DFT results

When BiNbO4 (I41/amd) is calculated with LAK, the me* is 0.50 m₀.